First-principles data

When a neutral native Se interstitial ($\mathrm{Se_{i}}$) in monoclinic Hf$_3$Se$_4$Te$_2$ (C2/m, monoclinic) (relative to the pure elements, supercell of 27 atoms) is calculated with r²SCAN+rVV10 (remark: doubtful: it includes the strain energy of another functional's geometry), the formation energy is 1.5 eV.